Calculations on Nb on Si's site in α-quartz SiO2 (P3221) (charge -1, spin 1, about C2 symmetry, nucleus: O with 2 Si at 1.60 to 1.63 Å, 3.52 Å from the atom with the most spin, mean of 2 alike) with DFT-HSE06 yield a principal ¹⁷O hyperfine value (smallest in size) of -2.53 MHz, a principal ¹⁷O hyperfine value (middle in size) of -2.69 MHz, a principal ¹⁷O hyperfine value (largest in size) of -3.63 MHz and a core-polarization part of the isotropic ¹⁷O hyperfine coupling of 0.10 MHz.